compound; system; method; vacuum-aligned highest occupied eigenvalue of the slab in the final state without any gas-phase product [eV]; position of the reacted slab's lowest empty electronic state relative to E_vac after release of any product gas [eV]; outward dipole of the supercell after the reaction and removal of any gaseous by-product, minus that of the pre-reaction surface [e Å]
(101) surface of α-cristobalite SiO2 with 4.9 Q³ silanols per nm²; reaction O-H* + POCl3 → O-POCl2* + HCl (first ligand exchange), A_cell = 1.63 nm²; r²SCAN+rVV10; -7.92; -2.11; 0.18